crystal, symmetry, system, method, remark, result
BBr3 crystal, -, "molecular crystal, space group P63/m, 2 formula units per primitive cell", rev-vdW-DF2, -, dens. 3.447 g/cc; lattice constant a 6.419 Å; lattice constant c 6.765 Å
orthorhombic yttrium monosilicide, Cmcm, 0.2 at.% excess Y, RPBE + dilute-defect thermodynamics, the same calculation in r2SCAN missed its lab check on diffusion in compounds, "apparent activation energy for a-axis diffusion by the Y vacancy mechanism at 300 °C, vacancy formation plus migration 5.61 eV; effective activation energy for diffusion along a via the Y antisite-vacancy pair at 300 °C (formation + migration) 3.22 eV; total effective diffusion barrier (formation + migration) for Y_i along [100] at 300 °C 5.39 eV"
NbI3, P63/mcm, -, r2SCAN+rVV10//rev-vdW-DF2, not checked against measurements; has imaginary modes; open d shells are described poorly without a U, formation energy from the elements (from solid Nb and I₂ gas) -0.89 eV atom⁻¹
gaseous Mo(CO)(PH3), -, name: carbonyl(phosphine)molybdenum, binary-encounter-Bethe (BEB) theory on Hartree-Fock orbitals with an ωB97M-V threshold, not checked against measurements; Hartree-Fock's electronic state may differ from DFT's; a ground state's spin is unsure, total electron impact ionisation cross-section at 8 eV 0.455 Å²; total electron impact ionisation cross-section at 10 eV 1.41 Å²; total electron impact ionisation cross-section at 12 eV 2.48 Å²; total electron impact ionisation cross-section at 15 eV 4.15 Å²; total electron impact ionisation cross-section at 20 eV 7.22 Å²; total electron impact ionisation cross-section at 30 eV 11.1 Å²
bare (100) face of TiN, -, "reaction Mo(cht)(CO)3 → C10H7MoO3* + H* (by C-H scission, on the surface's metal atoms; Mo(cht)(CO)3 = tricarbonyl(cycloheptatriene)molybdenum) at a full inhibitor layer of butanethiol (bound by BuSH → C4H9S* + ½ H2; 5.6 per nm²), 1.78 nm² cell", rev-vdW-DF2//r2SCAN+rVV10, "not checked against measurements; from a constrained structure, not a true saddle; its electronic state is in doubt; other bonds change too; the inhibitors move aside, over an unknown barrier; the reference layer relaxed to a lower form", ΔE‡ (from the adsorbed state) 7.26 eV
hexagonal tungsten carbide, P-6m2, "isolated 1.26 nm thick (10-10) slab, 10 atomic layers, unlike faces with the top one C-terminated", RPBE on rescaled r2SCAN geometries, functionals differ widely on its moments, maximum magnetic moment per atomic site 0.05 μ_B; lowest site magnetic moment (largest moment taken as positive) 0.00 μ_B; net total of the atom-resolved magnetic moments (10-atom cell) 0.06 μ_B
Zn-on-Al substitutional defect near the amorphous Al2O3/amorphous InGaZn4O7 heterointerface, -, "5.2 Å into the amorphous Al2O3 from interface 1, at a site bonded to 4 O", HSE06, one site in one model; a metastable level; the glass itself may hold the carrier; this method missed its lab check; includes rebonding, optical (vertical) transition level ε_opt(0→-1) with respect to the valence band maximum of amorphous InGaZn4O7 2.63 eV; Franck-Condon shift in the final state of the 0 → -1 charge transition 1.74 eV; optical (vertical) transition level ε_opt(-1→0) with respect to the valence band maximum of amorphous InGaZn4O7 -0.10 eV; Franck-Condon shift in the final state of the -1 → 0 charge transition 0.98 eV; mass-weighted structural difference between the equilibrium geometries in charge states 0 and -1 6.1 amu^½ Å
cubic tantalum, Im-3m, "Mn solute substituting for Ta at the screw dislocation with Burgers vector 1/2⟨111⟩, Burgers vector 1/2⟨111⟩, line along ⟨111⟩, one defect per 8.5 Å of line", PBEsol, -, bulk value of the shortest Mn bond length 2.74 Å; Löwdin atomic charge on Mn (bulk) 0.34 e
tetragonal molybdenum disilicide, I4/mmm, diffusion of interstitial Li, RPBE on r2SCAN geometries, not checked against measurements, activation energy for migration within the (001) plane 1.85 eV; migration barrier in all three dimensions 2.84 eV
the first transition state in the aqueous cleavage of the Si-O bond of Si(CH3)(OH)2-OSiH3 (a cluster model of a low-k organosilicate) by HF with acetic acid, -, "3 further explicit waters, etchant at 1 mol/L, its parts already together, associative path; at this point: Si-F forms", B3LYP-D4/C-PCM, -, internuclear distance of the scissile Si–O bond to the leaving group 1.704 Å; abs(ν_imag) 136 cm⁻¹; silicon–fluorine separation along the forming bond 2.208 Å; forming bond–leaving group bond angle 174 °
InAs (F-43m) at 6.25% Sc occupancy of the In site (1.1×10²¹ Sc atoms per cm³), -, "periodic array of neutral dopants, at the undoped r2SCAN+rVV10 lattice, no spin-orbit coupling", HSE06 on r2SCAN geometries, not checked against measurements, "ΔE_VBM (doped minus undoped, host cores aligned) -0.149 eV; remaining spectral weight at the top of the valence band 90 %; percentage contribution of scandium to the valence band maximum (VBM) 5.3 %; host-core-aligned shift of the conduction band minimum (CBM) with doping 0.209 eV; unfolded spectral weight of the conduction band minimum 93 %; Sc share of the CB edge 1.3 %"
gaseous Au(N2), -, name: (dinitrogen)gold, ωB97X-D3(BJ), -, zero-point energy 0.161 eV